Crystal	Case	Method	Remark	Core-level C 1s binding-energy shift (relative to C bonded to 3 H and C in gaseous Hf(MeCp)2Me(OMe)) [eV]	Initial-state part of the C 1s shift (relative to C bonded to 3 H and C in gaseous Hf(MeCp)2Me(OMe)) [eV]	Final-state (screening) part of the C 1s shift (relative to C bonded to 3 H and C in gaseous Hf(MeCp)2Me(OMe)) [eV]
dried amorphous SiO2, with strained, exposed Si and 1.4 free OH per nm²	C atom (bonded to 3 H and C; 1.8 Å above the adsorbate-free surface's top heavy atom) of intact adsorbed Hf(MeCp)2Me(OMe), coverage 0.69 per nm²	r2SCAN ΔSCF on r2SCAN+rVV10 geometries	not checked against measurements; one small patch, and a learned potential made the glass; the surface is metastable, as it has a lower form	-0.08	0.59	-0.67